Calculated properties

Formula	Space group	Theory	Result
orthorhombic Mg2HgZnTe2S2	Fmm2, orthorhombic	DFT-r2SCAN	density 4.803 g/cm³; mean distance to the nearest neighbour 2.502 Å; lattice constant a 8.569 Å; lattice constant b 8.661 Å; lattice constant c 11.81 Å; mean distance from S to its 4 nearest neighbours 2.514 Å
monoclinic Cs2KLa3Te6	C2/m, monoclinic	DFT-r2SCAN	density 4.822 g/cm³; mean distance to the nearest neighbour 3.379 Å; lattice constant a 8.242 Å; lattice constant b 14.27 Å; lattice constant c 9.131 Å; β of the conventional cell 107.5 °
tetragonal Er2BiN2	I4/mmm, tetragonal	DFT-PBEsol	density 10.25 g/cm³; mean distance to the nearest neighbour 2.458 Å; lattice constant a 4.086 Å; lattice constant c 11.09 Å; mean distance from the N site to its 4 nearest neighbours 2.212 Å
orthorhombic Mo2SiGe	Cmmm, orthorhombic	DFT-r2SCAN	density 8.181 g/cm³; mean distance to the nearest neighbour 2.527 Å; lattice constant a 3.297 Å; lattice constant b 4.616 Å; lattice constant c 7.805 Å; mean distance from the Mo site to its 12 nearest neighbours 2.805 Å